Calculations on Si-doped monoclinic Hf₀.₅Zr₀.₅O₂ (P21/c) with 6.25% of cation sites substituted (in-plane lattice fixed to the polar phase's (111) plane at -3% biaxial strain, most stable orientation of this phase, one Hf₁₅Zr₁₅Si₂O₆₄ special quasirandom structure) with r2SCAN+rVV10 (remark: not checked against measurements; the monoclinic phase is strongly distorted) yield a mean static relative permittivity at constant strain of 21.5, an out-of-plane static dielectric constant at constant strain, long axis about 55° and twofold axis about 55° off the film normal, the normal lying in its acute angle of 19.5, a direction-averaged optical permittivity of 4.66, a minimum principal value of the static relative permittivity tensor at fixed strain of 15.8, an intermediate principal value of the clamped static dielectric tensor of 20.7 and a highest principal component of the static clamped-strain permittivity of 28.1.

With HSE, we obtain for monoclinic (P21/c) Hf0.5Zr0.5O2 with Sc on 3.12% of the cation sites and Ta on 3.12% of the cation sites (stress-free, one quasi-random Hf15Zr15ScTaO64 cell) a mean static relative permittivity at constant strain of 18.3, a minimum principal value of the static relative permittivity tensor at fixed strain of 15.4, an intermediate principal value of the clamped static dielectric tensor of 18.8 and a highest principal component of the static clamped-strain permittivity of 20.6.